Calculated properties

* BiSbS3 (C2/m), sheet, 1 layer: N12-SX computed minimum direct energy gap 2.154 eV
* trigonal PtSeS (P3m1, no. 156): DFT (LDA) N(E) within ~0.4 eV of E<sub>F</sub> 0.177 states/eV per atom
* orthorhombic NaCNS (Pnma, no. 62), Cl on the S site (ClS), 1 in 8: DFT (LDA) computed widest DOS gap near the Fermi level E<sub>F</sub> 2.977 eV, computed E<sub>LUMO</sub> − E<sub>HOMO</sub> 0.839 eV
* cubic ScHfMo<sub>4</sub> (F-43m, no. 216), neutral Mo-on-Hf antisite (MoHf), 24-atom cell, from the pure elements: PET-MAD-S 1.6 (machine-learned potential) ΔE<sub>f</sub> 1.3 eV
* GaAlN2 (Pca21): DFT-PBEsol volume 11 Å3/atom
* monoclinic Y<sub>2</sub>Sc<sub>2</sub>AlN<sub>5</sub> (C2/m, no. 12): HISS computed bandgap energy 1.8 eV
* orthorhombic SrAgAl<sub>2</sub>Si(0 1 0) (Imm2, no. 44), 4.4 Å film: HSE12s computed bandgap energy 0.0 eV
* monoclinic ZrS<sub>2</sub>(1 0 0) (P2<sub>1</sub>/m, no. 11), 19.2 Å film: DFT-HSE06 electron affinity (EA) 4.6 eV
* monoclinic Sc<sub>2</sub>Nb<sub>3</sub>C<sub>4</sub> (C2/m, no. 12): MS1 (remark: doubtful: it includes the strain energy of another functional's geometry) enthalpy of formation -0.6 eV per atom
* trigonal Ta<sub>3</sub>Nb<sub>3</sub>W<sub>2</sub>C<sub>4</sub> (P3m1, no. 156), Pb on the Ta site (PbTa) (site 2 of 3), 1 in 12: DFT-PBEsol N(E) within ~0.4 eV of E<sub>F</sub> 0.382 states/eV per atom
* tetragonal ScTiO (P4/nmm, no. 129): DFT (LDA) (remark: doubtful: it includes the strain energy of another functional's geometry) enthalpy of formation -2.3 eV per atom
* MgZn2In2O6 (Cm): MACE-MPA-0+D3(BJ) (machine-learned potential) volume 13 Å3/atom
* monoclinic La<sub>3</sub>Ni<sub>7</sub>Cu<sub>2</sub> (C2/m, no. 12), Ag on the Ni site (AgNi) (6-fold site), 1 in 21: DFT-PBEsol N(E) within ~0.4 eV of E<sub>F</sub> 0.650 states/eV per atom
* monoclinic Sn<sub>2</sub>BiSbTe<sub>5</sub>(0 1 0) (Cm, no. 8), 9.3 Å film: PET-OMat-S (machine-learned potential) surface energy σ 0.1 J/m2
* orthorhombic HfTi<sub>2</sub>VO<sub>8</sub>(0 0 1) (Immm, no. 71), 9.9 Å film: DFT-HSE06 magnetization M 0.1 μB per atom
* monoclinic GaAl<sub>7</sub>P<sub>7</sub>As (Cm, no. 8), neutral P vacancy (VP) (site 7 of 7), 32-atom cell: DFT-r2SCAN computed widest DOS gap near the Fermi level E<sub>F</sub> 0.600 eV, computed E<sub>LUMO</sub> − E<sub>HOMO</sub> 0.000 eV
* BaYBSe4 (P21/m), Cl substituting for Se (site 1 of 3), 1 in 16: optB88-vdW (remark: doubtful) computed widest DOS gap near the Fermi level E<sub>F</sub> 0.825 eV
* hexagonal BaAu<sub>4</sub>In<sub>6</sub> (P-6m2, no. 187), neutral interstitial H (H<sub>i</sub>), 33-atom cell, from the pure elements: DFT-r2SCAN ΔE<sub>f</sub> 0.6 eV
* tetragonal Hf<sub>4</sub>CoAg (P4/mmm, no. 123), Au on the Ag site (AuAg), 1 in 4: DFT-PBEsol N(E) within ~0.4 eV of E<sub>F</sub> 0.748 states/eV per atom, net μ<sub>spin</sub> per cell 0.000 Bohr magnetons, largest atomic spin magnetic moment 0.000 Bohr magnetons, spin polarization near the Fermi level -6.01 %
* In2GaSb3 (C2/m), (001) surface, 16.8 Å film: HISS N(E) within ~0.2 eV of E<sub>F</sub> 0.381 states/eV per atom
* tetragonal Sr<sub>2</sub>Mg<sub>4</sub>Sn<sub>3</sub>Bi (P-4m2, no. 115), neutral Mg-on-Sn antisite (MgSn) (5-fold site), 30-atom cell: DFT-r2SCAN N(E) within ~0.4 eV of E<sub>F</sub> 0.268 states/eV per atom
* monoclinic CdHgZnS<sub>3</sub> (P2<sub>1</sub>, no. 4): DFT-HSE06 volume 24 Å3/atom
* Au3Cu2Zn3 (P-62m), (10-10) surface, 6.0 Å film: DFT (LDA) (remark: doubtful) N(E) within ~0.2 eV of E<sub>F</sub> 0.378 states/eV per atom
* MgIn2 (Cm), (010) surface, 8.4 Å film: DFT-r2SCAN surface energy σ 0.5 J/m2
* tetragonal NbNiSi(1 0 0) (P4/nmm, no. 129), 8.8 Å film: r2SCAN+rVV10 WF 4.5 eV
* trigonal Hf<sub>2</sub>PdNi<sub>3</sub>Al<sub>2</sub>(11-20) (P3m1, no. 156), 4.1 Å film: PET-OMat-S (machine-learned potential) surface energy σ 1.8 J/m2
* Fe4Pt4Ni (I4/mmm), (100) surface, 12.1 Å film: DFT-HSE06 computed bandgap energy 0.0 eV
* rhombohedral In<sub>6</sub>AlP<sub>5</sub>Sb<sub>2</sub> (R3m, no. 160), S on the P site (SP) (site 2 of 5), 5% S: DFT-HSE06 computed E<sub>LUMO</sub> − E<sub>HOMO</sub> 0.000 eV
* monoclinic YCuTe<sub>2</sub> (P2/m, no. 10), Sb on the Te site (SbTe) (next to 2 Cu), 1 in 16: DFT-PBEsol (remark: doubtful: it includes the strain energy of another functional's geometry) substitutional energy 1.2 eV
* beta-BeO, Pt on the Be site (PtBe), 1 in 32: DFT-HSE06 length of lattice vector a 4.658 angstrom, unit-cell parameter c 2.695 angstrom, average distance from the impurity site to the 4 nearest atoms 2.052 angstrom, ΔV/V (per-atom volumes) 3.310 %
* monoclinic Ba<sub>2</sub>Mg<sub>4</sub>SbAsBi<sub>2</sub> (Cm, no. 8): PET-OMat-S (machine-learned potential) polycrystalline shear wave velocity 2.099 km s⁻¹, elastic Debye temperature θ<sub>D</sub> 216.9 K
* monoclinic Cu<sub>2</sub>Ge<sub>3</sub>O<sub>8</sub> (C2/m, no. 12): HLE16 (remark: not the ground state) largest atomic spin magnetic moment 0.492 Bohr magnetons